| formula | system | functional | remark | solute segregation energy from its most stable site in bulk Ru to the most favourable segregation site (negative for exothermic segregation) [eV] |
|---|---|---|---|---|
| F at the (11$\bar{2}$3)[1$\bar{1}$00] symmetric tilt boundary in hexagonal close-packed Ru | with 1.21 solute atoms per square nanometre | DFT-PBEsol | the same calculation in r2SCAN missed its lab check | -2.08 |